First-principles data

Q: What does HISS give for an Ir_Ga center in gallium monophosphide (net spin 0 μB at charge 0 and 1 μB at charge -1, in a metastable form at charge -1) (remark: the spin is unsure; such values missed their lab check)?
A: The FWHM at 0 K of the luminescence from electron capture by a centre of charge 0 is 0.15 eV and the FWHM at 0 K of the luminescence from hole capture by a centre of charge -1 is 0.16 eV.

Q: What does HISS give for Ge on Si's site next to Zn on Si's site in diamond cubic Si (Fd-3m) (net spin 1 μB at charge -1 and 0 μB at charge -2) (remark: such values missed their lab check)?
A: The FWHM at 0 K of the luminescence from electron capture by a centre of charge -1 is 0.18 eV and the FWHM at 0 K of the luminescence from hole capture by a centre of charge -2 is 0.15 eV.

Q: What does r2SCAN give for Pt on C's site in C (Fd-3m) (net spin 1 μB at charge +1 and 0 μB at charge 0) (remark: the spin is unsure; a lower electronic state was found; such values missed their lab check)?
A: The FWHM at 0 K of the luminescence from hole capture by a centre of charge 0 is 0.21 eV.

Task: estimate the HISS result for C on O's site in rutile SnO2 (P42/mnm) (net spin 0 μB at charge 0 and 1 μB at charge -1) (remark: one charge is never the lowest (negative U); a lower electronic state was found; such values missed their lab check).
Answer: FWHM at 0 K of the luminescence from hole capture by a centre of charge -1 0.50 eV

Task: estimate the HSE06 result for Al on Ga's site next to a vacancy of O in beta-Ga2O3 (C2/m) (on the Ga site with 6 O neighbours at a mean 2.00 Å and the O site with 4 Ga neighbours at a mean 2.01 Å, net spin 0 μB at charge +2 and 1 μB at charge +1, in a metastable form at charge +1) (remark: one charge is never the lowest (negative U); it has rearranged away from the named sites; the pair isn't bound at some charges; the host also self-traps holes; such values missed their lab check).
Answer: FWHM at 0 K of the luminescence from hole capture by a centre of charge +1 0.53 eV

Q: What does HSE06 give for the S_C-Vac_C complex in 4H-carborundum (on the hexagonal site of C and the hexagonal site of C, net spin 1 μB at charge +1 and 0 μB at charge 0) (remark: such values missed their lab check)?
A: The FWHM at 0 K of the luminescence from electron capture by a centre of charge +1 is 0.39 eV and the FWHM at 0 K of the luminescence from hole capture by a centre of charge 0 is 0.37 eV.

Q: What does DD-r²SCAN give for a Ge_Zn center in zinc monoselenide (net spin 0 μB at charge +2 and 1 μB at charge +1) (remark: such values missed their lab check)?
A: The FWHM at 0 K of the luminescence from electron capture by a centre of charge +2 is 0.28 eV and the FWHM at 0 K of the luminescence from hole capture by a centre of charge +1 is 0.25 eV.

Q: What does r2SCAN give for the Mg_Al-H_i complex in sapphire (aluminium oxide) (net spin 1 μB at charge -1 and 0 μB at charge -2, in a metastable form at charge -1) (remark: one charge is never the lowest (negative U); the pair isn't bound at some charges; such values missed their lab check)?
A: The FWHM at 0 K of the luminescence from hole capture by a centre of charge -2 is 0.84 eV.

Task: estimate the DD-r²SCAN result for a Sc_Zn center in zinc telluride (net spin 0 μB at charge +1 and 1 μB at charge 0) (remark: such values missed their lab check).
Answer: FWHM at 0 K of the luminescence from electron capture by a centre of charge +1 0.13 eV and FWHM at 0 K of the luminescence from hole capture by a centre of charge 0 0.13 eV

Task: estimate the HSE06 result for Pt on Zr's site in monoclinic ZrO2 (P21/c) (net spin 1 μB at charge +1 and 0 μB at charge 0) (remark: such values missed their lab check).
Answer: FWHM at 0 K of the luminescence from electron capture by a centre of charge +1 0.52 eV

Task: estimate the HSE06 result for the N_O-Ta_Hf complex in monoclinic hafnium dioxide (P2_1/c) (on the O site with 4 Hf neighbours at a mean 2.20 Å, net spin 1 μB at charge -1 and 2 μB at charge -2) (remark: the pair isn't bound at some charges; the host also self-traps holes; such values missed their lab check).
Answer: FWHM at 0 K of the luminescence from hole capture by a centre of charge -2 0.51 eV

Task: estimate the HISS result for the Ca_Al-H_i complex in aluminium nitride (net spin 1 μB at charge +1 and 0 μB at charge 0) (remark: such values missed their lab check).
Answer: FWHM at 0 K of the luminescence from electron capture by a centre of charge +1 0.59 eV

Q: What does HISS give for the W_Hf-H_i complex in hafnium zirconate (Pc) (net spin 1 μB at charge 0 and 2 μB at charge -1, in a metastable form at charge 0) (remark: such values missed their lab check)?
A: The FWHM at 0 K of the luminescence from electron capture by a centre of charge 0 is 0.59 eV.

Q: What does DD-r²SCAN give for the B_Si-O_N complex in beta-trisilicon tetranitride (on the N site with 3 Si neighbours at a mean 1.74 Å, net spin 1 μB at charge -1 and 0 μB at charge -2, in a metastable form at charge -1) (remark: one charge is never the lowest (negative U); the pair isn't bound at some charges; such values missed their lab check)?
A: The FWHM at 0 K of the luminescence from hole capture by a centre of charge -2 is 0.81 eV.

Task: estimate the HSE06 result for a Co_Ge center in rutile germanium oxide (P4_2/mnm) (net spin 1 μB at charge 0 and 0 μB at charge -1) (remark: such values missed their lab check).
Answer: FWHM at 0 K of the luminescence from electron capture by a centre of charge 0 0.56 eV

Task: estimate the HSE06 result for a C_S center in 2H-tungsten(IV) sulfide (P6_3/mmc) (net spin 0 μB at charge 0 and 1 μB at charge -1) (remark: such values missed their lab check).
Answer: FWHM at 0 K of the luminescence from electron capture by a centre of charge 0 0.14 eV and FWHM at 0 K of the luminescence from hole capture by a centre of charge -1 0.12 eV